compound  symmetry  functional  shear modulus [GPa]  Young's modulus [GPa]
Ag₅Au₂  C2/c, No. 15  DFT (r2SCAN)  30  83